Computed values

[HSE06 + transition-state theory with r²SCAN prefactors] an O vacancy holding two H in amorphous In-Zn oxide (In:Zn = 1:3), mean over sites (remark: a learned potential made the glass; not checked against measurements; in r2SCAN it would probably ionise first at some sites; a larger cell would probably lower r2SCAN's barrier at most sites): common logarithm of the lowest-barrier rate per second for two H on metal sites combining into H₂, q = 0, 100 °C = -2.8, common logarithm of the lowest-barrier rate per second for two H on metal sites combining into H₂, q = 0, 250 °C = 1.8, common logarithm of the lowest-barrier rate per second for two H on metal sites combining into H₂, q = 0, 400 °C = 4.4
[HSE06 + transition-state theory with r²SCAN prefactors] H_i in amorphous InGaZnO₄, site mean (remark: a learned potential made the glass; not checked against measurements): log10 of the intersite proton jump rate in Hz at 100 °C, lowest-barrier hop between O sites, charge state +1 = 4.9, log10 of the intersite proton jump rate in Hz at 250 °C, lowest-barrier hop between O sites, charge state +1 = 7.2, log10 of the intersite proton jump rate in Hz at 400 °C, lowest-barrier hop between O sites, charge state +1 = 8.5
[r²SCAN + transition-state theory] an O vacancy holding two H in amorphous Ga2O3, mean over sites (remark: a learned potential made the glass; not checked against measurements): log₁₀ Γ (Γ in s⁻¹), minimum-barrier H hop between metal sites, charge 0, T = 100 °C = 1.1, log₁₀ Γ (Γ in s⁻¹), minimum-barrier H hop between metal sites, charge 0, T = 250 °C = 4.5, log₁₀ Γ (Γ in s⁻¹), minimum-barrier H hop between metal sites, charge 0, T = 400 °C = 6.4
[HISS + transition-state theory with r²SCAN prefactors] interstitial H in amorphous In-Ga-Zn-O with an In:Ga:Zn atomic ratio of 10:1:1, site mean (remark: a learned potential made the glass; not checked against measurements): log10 of the intersite proton jump rate in Hz at 100 °C, lowest-barrier hop between O sites, charge state +1 = 3.7, log10 of the intersite proton jump rate in Hz at 250 °C, lowest-barrier hop between O sites, charge state +1 = 6.3, log10 of the intersite proton jump rate in Hz at 400 °C, lowest-barrier hop between O sites, charge state +1 = 7.8
[r²SCAN + transition-state theory] O vacancy with two H inside, in amorphous GaZnO (cation ratio Ga:Zn = 2:1), site mean (remark: a learned potential made the glass; not checked against measurements): common logarithm of the lowest-barrier rate per second for two H on metal sites combining into H₂, q = 0, 100 °C = -4.1, common logarithm of the lowest-barrier rate per second for two H on metal sites combining into H₂, q = 0, 250 °C = 0.8, common logarithm of the lowest-barrier rate per second for two H on metal sites combining into H₂, q = 0, 400 °C = 3.6
[HISS + transition-state theory with r²SCAN prefactors] H₂_i molecule in a-In-Ga-Zn-O at an In:Ga:Zn atomic ratio of 1:3:6, void-adjacent site average (remark: a learned potential made the glass; not checked against measurements): log10 of the per-second rate, lowest barrier, for H₂ → metal-site H + hydroxyl at charge 0 and 100 °C = 4.5, log10 of the per-second rate, lowest barrier, for H₂ → metal-site H + hydroxyl at charge 0 and 250 °C = 6.5, log10 of the per-second rate, lowest barrier, for H₂ → metal-site H + hydroxyl at charge 0 and 400 °C = 7.6
[r²SCAN + transition-state theory] interstitial H₂ in amorphous In-Zn-O (In:Zn = 1:5), void-adjacent site average (remark: a learned potential made the glass; not checked against measurements): log10 of the per-second rate, lowest barrier, for H₂ → metal-site H + hydroxyl at charge 0 and 100 °C = 6.1, log10 of the per-second rate, lowest barrier, for H₂ → metal-site H + hydroxyl at charge 0 and 250 °C = 7.8, log10 of the per-second rate, lowest barrier, for H₂ → metal-site H + hydroxyl at charge 0 and 400 °C = 8.7
[HSE06 (relaxed in HSE06) + transition-state theory with r²SCAN prefactors] interstitial H in amorphous In-Ga-Zn-O with an In:Ga:Zn atomic ratio of 1:2:1, site mean (remark: a learned potential made the glass; not checked against measurements; in r2SCAN it would probably ionise first at some sites): log₁₀ Γ (Γ in s⁻¹), minimum-barrier H hop between metal sites, charge -1, T = 100 °C = 1.6, log₁₀ Γ (Γ in s⁻¹), minimum-barrier H hop between metal sites, charge -1, T = 250 °C = 4.9, log₁₀ Γ (Γ in s⁻¹), minimum-barrier H hop between metal sites, charge -1, T = 400 °C = 6.7
[r²SCAN + transition-state theory] interstitial H₂ in amorphous In-Zn-O (In:Zn = 2:1), void-adjacent site average (remark: a learned potential made the glass; not checked against measurements; only 4 of 8 sites gave a value): log10 of the lowest-barrier hop rate per second for H₂ migration, charge 0, at 100 °C = 0.0, log10 of the lowest-barrier hop rate per second for H₂ migration, charge 0, at 250 °C = 3.5, log10 of the lowest-barrier hop rate per second for H₂ migration, charge 0, at 400 °C = 5.4
[HISS + transition-state theory with r²SCAN prefactors] H at an interstitial site in amorphous Ga-Zn oxide (Ga:Zn = 1:1 at. ratio), site mean (remark: a learned potential made the glass; not checked against measurements): log10 of the intersite proton jump rate in Hz at 100 °C, lowest-barrier hop between O sites, charge state +1 = 2.6, log10 of the intersite proton jump rate in Hz at 250 °C, lowest-barrier hop between O sites, charge state +1 = 5.5, log10 of the intersite proton jump rate in Hz at 400 °C, lowest-barrier hop between O sites, charge state +1 = 7.2
[HISS + transition-state theory with r²SCAN prefactors] interstitial H in amorphous In-Ga-Zn oxide (In:Ga:Zn = 1:1:4), mean over sites (remark: a learned potential made the glass; not checked against measurements; only 11 of 24 sites gave a value; in r2SCAN it would probably ionise first at some sites; a larger cell would probably lower r2SCAN's barrier at most sites): order of magnitude (log10) of the per-second rate of the lowest-barrier hop from H on metal to hydroxyl at 100 °C, charge -1 = -4.0, order of magnitude (log10) of the per-second rate of the lowest-barrier hop from H on metal to hydroxyl at 250 °C, charge -1 = 1.0, order of magnitude (log10) of the per-second rate of the lowest-barrier hop from H on metal to hydroxyl at 400 °C, charge -1 = 3.8
[DD-PBE0 + transition-state theory with r²SCAN prefactors] H₂_i molecule in a-In-Ga-Zn-O at an In:Ga:Zn atomic ratio of 3:2:1, void-adjacent site average (remark: a learned potential made the glass; not checked against measurements): log10 of the lowest-barrier hop rate per second for H₂ migration, charge 0, at 100 °C = -3.2, log10 of the lowest-barrier hop rate per second for H₂ migration, charge 0, at 250 °C = 1.2, log10 of the lowest-barrier hop rate per second for H₂ migration, charge 0, at 400 °C = 3.7
[HISS + transition-state theory with r²SCAN prefactors] an O vacancy holding one H in amorphous Ga-Zn oxide (Ga:Zn = 5:1), mean over sites (remark: a learned potential made the glass; not checked against measurements): order of magnitude (log10) of the per-second rate of the lowest-barrier hop from H on metal to hydroxyl at 100 °C, charge +1 = -5.4, order of magnitude (log10) of the per-second rate of the lowest-barrier hop from H on metal to hydroxyl at 250 °C, charge +1 = -0.2, order of magnitude (log10) of the per-second rate of the lowest-barrier hop from H on metal to hydroxyl at 400 °C, charge +1 = 2.8
[DD-PBE0 + transition-state theory with r²SCAN prefactors] H at an interstitial site in amorphous In-Ga oxide (In:Ga = 1:2 at. ratio), site mean (remark: a learned potential made the glass; not checked against measurements; in r2SCAN it would probably ionise first at some sites): log₁₀ Γ (Γ in s⁻¹), minimum-barrier H hop between metal sites, charge -1, T = 100 °C = 0.7, log₁₀ Γ (Γ in s⁻¹), minimum-barrier H hop between metal sites, charge -1, T = 250 °C = 4.2, log₁₀ Γ (Γ in s⁻¹), minimum-barrier H hop between metal sites, charge -1, T = 400 °C = 6.2
[HSE06 (relaxed in HSE06) + transition-state theory with r²SCAN prefactors] O-site vacancy in amorphous quaternary In–Ga–Zn–O, In:Ga:Zn = 2:1:1, site mean (remark: a learned potential made the glass; not checked against measurements): order of magnitude (log10) of the per-second rate of the vacancy's lowest-barrier move at 100 °C, charge state +2 = 4.5, order of magnitude (log10) of the per-second rate of the vacancy's lowest-barrier move at 250 °C, charge state +2 = 6.7, order of magnitude (log10) of the per-second rate of the vacancy's lowest-barrier move at 400 °C, charge state +2 = 8.1
[r²SCAN + transition-state theory] O-site vacancy in amorphous quaternary In–Ga–Zn–O, In:Ga:Zn = 1:1:2, site mean (remark: a learned potential made the glass; not checked against measurements): order of magnitude (log10) of the per-second rate of the vacancy's lowest-barrier move at 100 °C, charge state +2 = 4.1, order of magnitude (log10) of the per-second rate of the vacancy's lowest-barrier move at 250 °C, charge state +2 = 6.7, order of magnitude (log10) of the per-second rate of the vacancy's lowest-barrier move at 400 °C, charge state +2 = 8.1
[DD-PBE0 + transition-state theory with r²SCAN prefactors] O vacancy holding two H in amorphous In-Ga-Zn oxide (In:Ga:Zn = 5:1:6), site mean (remark: a learned potential made the glass; not checked against measurements; a larger cell would probably lower r2SCAN's barrier at some sites): common logarithm of the lowest-barrier rate per second for two H on metal sites combining into H₂, q = 0, 100 °C = -5.8, common logarithm of the lowest-barrier rate per second for two H on metal sites combining into H₂, q = 0, 250 °C = -0.3, common logarithm of the lowest-barrier rate per second for two H on metal sites combining into H₂, q = 0, 400 °C = 2.8
[r²SCAN + transition-state theory] H₂_i molecule in a-In-Ga-Zn-O at an In:Ga:Zn atomic ratio of 4:2:3, void-adjacent site average (remark: a learned potential made the glass; not checked against measurements): log10 of the lowest-barrier hop rate per second for H₂ migration, charge 0, at 100 °C = -7.9, log10 of the lowest-barrier hop rate per second for H₂ migration, charge 0, at 250 °C = -2.0, log10 of the lowest-barrier hop rate per second for H₂ migration, charge 0, at 400 °C = 1.2
[HISS + transition-state theory with r²SCAN prefactors] an O vacancy holding two H in amorphous In-Ga-Zn oxide (In:Ga:Zn = 2:1:3), mean over sites (remark: a learned potential made the glass; not checked against measurements): log₁₀ Γ (Γ in s⁻¹), minimum-barrier H hop between metal sites, charge 0, T = 100 °C = 1.5, log₁₀ Γ (Γ in s⁻¹), minimum-barrier H hop between metal sites, charge 0, T = 250 °C = 4.8, log₁₀ Γ (Γ in s⁻¹), minimum-barrier H hop between metal sites, charge 0, T = 400 °C = 6.6
[HSE06 + transition-state theory with r²SCAN prefactors] O vacancy with two H inside, in amorphous InGaO (cation ratio In:Ga = 1:1), site mean (remark: a learned potential made the glass; not checked against measurements; a larger cell would probably lower r2SCAN's barrier at some sites): common logarithm of the lowest-barrier rate per second for two H on metal sites combining into H₂, q = 0, 100 °C = -6.0, common logarithm of the lowest-barrier rate per second for two H on metal sites combining into H₂, q = 0, 250 °C = -0.4, common logarithm of the lowest-barrier rate per second for two H on metal sites combining into H₂, q = 0, 400 °C = 2.7
[DD-PBE0 + transition-state theory with r²SCAN prefactors] interstitial H in amorphous In-Ga-Zn-O with an In:Ga:Zn atomic ratio of 4:1:1, site mean (remark: a learned potential made the glass; not checked against measurements; only 5 of 28 sites gave a value; in r2SCAN it would probably ionise first at most sites; a larger cell would probably lower r2SCAN's barrier at most sites): order of magnitude (log10) of the per-second rate of the lowest-barrier hop from H on metal to hydroxyl at 100 °C, charge -1 = -2.3, order of magnitude (log10) of the per-second rate of the lowest-barrier hop from H on metal to hydroxyl at 250 °C, charge -1 = 2.2, order of magnitude (log10) of the per-second rate of the lowest-barrier hop from H on metal to hydroxyl at 400 °C, charge -1 = 4.8
[HSE06 + transition-state theory with r²SCAN prefactors] interstitial H₂ in amorphous In-Ga-O (In:Ga = 2:1), void-adjacent site average (remark: a learned potential made the glass; not checked against measurements): log10 of the per-second rate, lowest barrier, for H₂ → metal-site H + hydroxyl at charge 0 and 100 °C = 3.9, log10 of the per-second rate, lowest barrier, for H₂ → metal-site H + hydroxyl at charge 0 and 250 °C = 6.3, log10 of the per-second rate, lowest barrier, for H₂ → metal-site H + hydroxyl at charge 0 and 400 °C = 7.6
[r²SCAN + transition-state theory] O vacancy holding two H in amorphous In-Ga-Zn oxide (In:Ga:Zn = 1:3:2), site mean (remark: a learned potential made the glass; not checked against measurements): log10(Γ/s⁻¹) of the minimum-barrier 2 H(metal) → H(metal) + hydroxyl transition, q = 0, T = 100 °C = -3.8, log10(Γ/s⁻¹) of the minimum-barrier 2 H(metal) → H(metal) + hydroxyl transition, q = 0, T = 250 °C = 1.1, log10(Γ/s⁻¹) of the minimum-barrier 2 H(metal) → H(metal) + hydroxyl transition, q = 0, T = 400 °C = 4.0
[HSE06 (relaxed in HSE06) + transition-state theory with r²SCAN prefactors] H₂_i molecule in a-In-Ga-Zn-O at an In:Ga:Zn atomic ratio of 3:1:2, void-adjacent site average (remark: a learned potential made the glass; not checked against measurements): log10 of the per-second rate, lowest barrier, for H₂ → metal-site H + hydroxyl at charge 0 and 100 °C = 5.0, log10 of the per-second rate, lowest barrier, for H₂ → metal-site H + hydroxyl at charge 0 and 250 °C = 6.9, log10 of the per-second rate, lowest barrier, for H₂ → metal-site H + hydroxyl at charge 0 and 400 °C = 8.0
[HSE06 (relaxed in HSE06) + transition-state theory with r²SCAN prefactors] interstitial H₂ in amorphous In-Zn-O (In:Zn = 1:1), void-adjacent site average (remark: a learned potential made the glass; not checked against measurements): log10 of the per-second rate, lowest barrier, for H₂ → metal-site H + hydroxyl at charge 0 and 100 °C = 7.3, log10 of the per-second rate, lowest barrier, for H₂ → metal-site H + hydroxyl at charge 0 and 250 °C = 8.7, log10 of the per-second rate, lowest barrier, for H₂ → metal-site H + hydroxyl at charge 0 and 400 °C = 9.4
[DD-PBE0 + transition-state theory with r²SCAN prefactors] interstitial H in amorphous In-Ga-Zn-O with an In:Ga:Zn atomic ratio of 2:1:2, site mean (remark: a learned potential made the glass; not checked against measurements; only 4 of 28 sites gave a value; in r2SCAN it would probably ionise first at some sites; a larger cell would probably lower r2SCAN's barrier at most sites): order of magnitude (log10) of the per-second rate of the lowest-barrier hop from H on metal to hydroxyl at 100 °C, charge -1 = -7.2, order of magnitude (log10) of the per-second rate of the lowest-barrier hop from H on metal to hydroxyl at 250 °C, charge -1 = -1.3, order of magnitude (log10) of the per-second rate of the lowest-barrier hop from H on metal to hydroxyl at 400 °C, charge -1 = 2.0
[HSE06 (relaxed in HSE06) + transition-state theory with r²SCAN prefactors] H₂ interstitial in amorphous In₂O₃, void-adjacent site average (remark: a learned potential made the glass; not checked against measurements): log10 of the lowest-barrier hop rate per second for H₂ migration, charge 0, at 100 °C = 1.7, log10 of the lowest-barrier hop rate per second for H₂ migration, charge 0, at 250 °C = 4.8, log10 of the lowest-barrier hop rate per second for H₂ migration, charge 0, at 400 °C = 6.5
[HISS + transition-state theory with r²SCAN prefactors] interstitial H₂ in amorphous In-Zn-O (In:Zn = 5:1), void-adjacent site average (remark: a learned potential made the glass; not checked against measurements): log10 of the lowest-barrier hop rate per second for H₂ migration, charge 0, at 100 °C = 0.1, log10 of the lowest-barrier hop rate per second for H₂ migration, charge 0, at 250 °C = 3.6, log10 of the lowest-barrier hop rate per second for H₂ migration, charge 0, at 400 °C = 5.5
[HSE06 + transition-state theory with r²SCAN prefactors] O vacancy holding two H in amorphous In-Ga-Zn oxide (In:Ga:Zn = 5:1:3), site mean (remark: a learned potential made the glass; not checked against measurements; a larger cell would probably lower r2SCAN's barrier at most sites): log10(Γ/s⁻¹) of the minimum-barrier 2 H(metal) → H(metal) + hydroxyl transition, q = 0, T = 100 °C = -4.3, log10(Γ/s⁻¹) of the minimum-barrier 2 H(metal) → H(metal) + hydroxyl transition, q = 0, T = 250 °C = 0.6, log10(Γ/s⁻¹) of the minimum-barrier 2 H(metal) → H(metal) + hydroxyl transition, q = 0, T = 400 °C = 3.4
[HSE06 + transition-state theory with r²SCAN prefactors] an O vacancy holding two H in amorphous In-Ga oxide (In:Ga = 1:5), mean over sites (remark: a learned potential made the glass; not checked against measurements): common logarithm of the lowest-barrier rate per second for two H on metal sites combining into H₂, q = 0, 100 °C = -5.9, common logarithm of the lowest-barrier rate per second for two H on metal sites combining into H₂, q = 0, 250 °C = -0.4, common logarithm of the lowest-barrier rate per second for two H on metal sites combining into H₂, q = 0, 400 °C = 2.7
[r²SCAN + transition-state theory] O vacancy with two H inside, in amorphous GaZnO (cation ratio Ga:Zn = 1:2), site mean (remark: a learned potential made the glass; not checked against measurements): log₁₀ Γ (Γ in s⁻¹), minimum-barrier H hop between metal sites, charge 0, T = 100 °C = 5.6, log₁₀ Γ (Γ in s⁻¹), minimum-barrier H hop between metal sites, charge 0, T = 250 °C = 7.8, log₁₀ Γ (Γ in s⁻¹), minimum-barrier H hop between metal sites, charge 0, T = 400 °C = 9.0
[r²SCAN + transition-state theory] O vacancy holding two H in amorphous In-Ga-Zn oxide (In:Ga:Zn = 3:1:1), site mean (remark: a learned potential made the glass; not checked against measurements): log10(Γ/s⁻¹) of the minimum-barrier 2 H(metal) → H(metal) + hydroxyl transition, q = 0, T = 100 °C = -1.9, log10(Γ/s⁻¹) of the minimum-barrier 2 H(metal) → H(metal) + hydroxyl transition, q = 0, T = 250 °C = 2.5, log10(Γ/s⁻¹) of the minimum-barrier 2 H(metal) → H(metal) + hydroxyl transition, q = 0, T = 400 °C = 5.0